DFT results

Within ωB97M-V (PySCF, def2-TZVPD), the reaction in which AlH inserts into the bond between H3CH2Si and NH2 is found to have a binding energy (BE) of the intermediate complex of 51.02 kJ/mol. H3Si–Cl bond activation via Ga(CH3) insertion was studied in CCSD(T) at the basis limit, where its binding energy (BE) of the intermediate complex equals 10.16 kJ/mol, its insertion activation energy ΔE‡ equals 45.54 kJ/mol and its E(products) − E(reactants) equals -112.60 kJ/mol.